DFT results

Compound	Symmetry	System	Functional	Result
TiRuPt2Si8	P2/m	at 4 GPa	DFT-LDA	density of states within about 0.4 eV of the Fermi level 0.393 states/eV per atom
orthorhombic RuIr₂VO₈	Cmm2	-	GGA-PBEsol	density of states within about 0.4 eV of the Fermi level 0.518 states/eV per atom; spin polarisation near the Fermi level 16.74 %; largest spin moment on one atom 0.613 μB